Q: What does HSE06 hybrid DFT give for a pair made of substitutional Si on the Ga site and substitutional Te on the P site in gallium monophosphide (charge +1, spin 1/2, about C3v symmetry, nucleus: P with 1 Si at 2.24 Å and 3 Ga at 2.37 to 2.39 Å, 2.24 Å from the atom with the most spin, mean of 3 alike) (remark: this charge is never the stable one; the isotropic part lacks core polarization)?
A: The eigenvalue of A(³¹P) closest to zero is 192 MHz, the ³¹P A-tensor principal component of second-largest magnitude is 193 MHz and the ³¹P A-tensor principal component of greatest magnitude is 209 MHz.